First-principles data

Formula	Symmetry	Functional	Calculated bandgap energy [eV]
TiCoGe	#62	r²SCAN	0.00